DFT results

a-InGaZnO4 cooled at a rate of 3 × 10¹² K/s, Ga atom (bonded to 4 O; 3.42 Å from the defect) at an O vacancy holding one H (charge +1; as H on metal; the missing O was bonded to 2 In, 1 Ga and 1 Zn; nearest metals In at 2.1 Å, Zn at 2.2 Å, Ga at 2.2 Å, In at 2.8 Å and Ga at 3.3 Å) by LAK on r2SCAN geometries (remark: such values missed their lab check; a learned potential made the glass; includes a lasting rearrangement of the glass) → quadrupole coupling C_Q of ⁷¹Ga 11.7 MHz